[rVV10] gamma-H4IN, Te dopant on an I site, 1 in 8 (remark: doubtful): net spin magnetization integrated over the cell = 0.333 μ_B, largest atomic spin magnetic moment = 0.122 μ_B
[PBEsol] TiTaNiAl5 in P4/mmm, Cd substituting for Al (next to 8 Al and 4 Ta), 1 in 20 (remark: doubtful): net spin magnetization integrated over the cell = 3.382 μ_B
[PBEsol+SOC] tetragonal potassium tetrafluoroargentate(III) in #140, neutral missing Ag atom, 24-atom cell: net spin magnetization integrated over the cell = 2.987 μ_B, largest atomic spin magnetic moment = 0.544 μ_B, maximum absolute site-resolved orbital moment m_orb = 0.097 μ_B
[SCAN] cubic aluminum niobate in #216, neutral Al-on-Nb antisite, 24-atom cell: net spin magnetization integrated over the cell = 2 μ_B, largest atomic spin magnetic moment = 0.277 μ_B
[r2SCAN0] trigonal chromium triiodide in #162, neutral missing I atom, 24-atom cell: net spin magnetization integrated over the cell = 19 μ_B, largest atomic spin magnetic moment = 3.678 μ_B
[r2SCAN+D4] cubic HInO2 in #198, neutral missing In atom, 64-atom cell: net spin magnetization integrated over the cell = 3 μ_B, largest atomic spin magnetic moment = 0.723 μ_B
[PBEsol] orthorhombic Cl9Nb2S4Tl5 in #71, Si dopant on a Tl site (6-fold site), 1 in 10: net spin magnetization integrated over the cell = 1 μ_B, largest atomic spin magnetic moment = 0.300 μ_B
[N12] triclinic CoNa4O4 in #2, neutral missing O atom (site 3 of 4), 36-atom cell (remark: not the ground state; doubtful: the moment doesn't fit the electron count, so bands are partly filled on this k-mesh): net spin magnetization integrated over the cell = 15.51 μ_B, largest atomic spin magnetic moment = 2.793 μ_B
[vdW-DF2] CsRbAgSb in P21/m, neutral Cs vacancy, 32-atom cell: net spin magnetization integrated over the cell = 0.982 μ_B, largest atomic spin magnetic moment = 0.050 μ_B
[rVV10] alpha-germanium selenide, Nb dopant on a Ge site, 6.25% Nb: net spin magnetization integrated over the cell = 2.999 μ_B, largest atomic spin magnetic moment = 1.688 μ_B
[mBEEF] rhombohedral LiNbO6Sr3 in #167, Pt dopant on a Li site, 1 in 4: net spin magnetization integrated over the cell = 0.999 μ_B, largest atomic spin magnetic moment = 0.618 μ_B
[AM05] tetragonal Bi3KMg4 in #123, neutral missing Bi atom (4-fold site), 32-atom cell: net spin magnetization integrated over the cell = 0.999 μ_B, largest atomic spin magnetic moment = 0.042 μ_B
[PBEsol] HfO2 in P42/nmc, Co substituting for Hf, 12.5% Co: net spin magnetization integrated over the cell = 5 μ_B, largest atomic spin magnetic moment = 3.036 μ_B
[AM05] cubic C4CoLiO4 in #215, B dopant on a C site, 6.25% B: net spin magnetization integrated over the cell = 1 μ_B, largest atomic spin magnetic moment = 0.499 μ_B
[r2SCAN] monazite-type lanthanum vanadate, H dopant on an O site (site 1 of 4), 1 in 16: net spin magnetization integrated over the cell = 1 μ_B, largest atomic spin magnetic moment = 0.687 μ_B
[r2SCAN+D3(BJ)] Al4CN2O in I-42m, neutral N vacancy, 40-atom cell: net spin magnetization integrated over the cell = 1 μ_B, largest atomic spin magnetic moment = 0.022 μ_B
[r2SCAN] α-gallium oxide, Hf dopant on a Ga site, 25% Hf (remark: doubtful: the moment doesn't fit the electron count, so bands are partly filled on this k-mesh): net spin magnetization integrated over the cell = 0.861 μ_B, largest atomic spin magnetic moment = 0.189 μ_B
[TM] wolframite-type nickel molybdate, Ta dopant on a Ni site, 1 in 4 (remark: not the ground state; doubtful): net spin magnetization integrated over the cell = 3 μ_B, largest atomic spin magnetic moment = 1.450 μ_B
[rVV10] hexagonal ordered In0.25Al0.75Te in #186, Si dopant on an Al site (site 2 of 3), 1 in 18 (remark: doubtful): net spin magnetization integrated over the cell = 0.333 μ_B, largest atomic spin magnetic moment = 0.047 μ_B
[PBEsol+SOC] scheelite-type yttrium orthovanadate, Sc dopant on a vanadium site, 1 in 4: net spin magnetization integrated over the cell = 2 μ_B, largest atomic spin magnetic moment = 0.467 μ_B, maximum absolute site-resolved orbital moment m_orb = 0.002 μ_B
[PBEsol] trigonal Ca3STe2 in #164, neutral Li at an interstitial site, 24-atom cell (remark: doubtful: the moment doesn't fit the electron count, so bands are partly filled on this k-mesh): net spin magnetization integrated over the cell = 0.649 μ_B, largest atomic spin magnetic moment = 0.024 μ_B
[r2SCAN] rhombohedral AlB2LuO6 in #148, Sn dopant on an Al site, 1 in 4: net spin magnetization integrated over the cell = 1 μ_B, largest atomic spin magnetic moment = 0.274 μ_B
[LDA] calcium titanate-type magnesium aluminate, Na dopant on an Al site, 25% Na: net spin magnetization integrated over the cell = 1.994 μ_B, largest atomic spin magnetic moment = 0.538 μ_B
[LDA] RbCrC2O6 in R-3, neutral Cr vacancy, 40-atom cell: net spin magnetization integrated over the cell = 6 μ_B, largest atomic spin magnetic moment = 2.336 μ_B